Calculated properties

## Cl4 K2 O2 Os1 (space group #139)
LDA results
E_f: -1.49 eV per atom

## HfPt (space group Pmma)
PBEsol results
E_f: -0.98 eV per atom
lab value: HfPt (phase not stated): formation enthalpy -226.7 kJ/mol (crystal structure not reported)

## Cs1 Na2 O6 Rb1 Zr2 (space group #38)
PBEsol results
E_f: -2.53 eV per atom

## Hf3TeSe5 (space group P31m)
GAM results
remark: doubtful: it includes the strain energy of another functional's geometry
E_f: -0.74 eV per atom

## Ni6 Sn1 Ta1 (space group #123)
r2SCAN+rVV10 results
E_f: -0.25 eV per atom

## Ag7 Sn1 (space group #225)
GAM results
E_f: -0.04 eV per atom

## In1 O4 Sc1 Sr1 (space group #36)
BLYP results
remark: doubtful: it includes the strain energy of another functional's geometry
E_f: -2.71 eV per atom

## LaPdGa (space group C2/m)
MS0 results
remark: doubtful: it includes the strain energy of another functional's geometry
E_f: -0.87 eV per atom

## Hg3 S1 Se1 Te2 Zn1 (space group #8)
AM05 results
E_f: -0.25 eV per atom

## Ge3 S2 Se1 (space group #15)
AM05 results
remark: doubtful: it includes the strain energy of another functional's geometry
E_f: -0.18 eV per atom

## Cs1 F6 Rb1 W1 (space group #156)
r2SCAN+rVV10 results
remark: doubtful: it includes the strain energy of another functional's geometry
E_f: -2.81 eV per atom

## ZrSn2Se4Te2 (space group P3m1)
TM results
remark: doubtful: it includes the strain energy of another functional's geometry
E_f: -0.63 eV per atom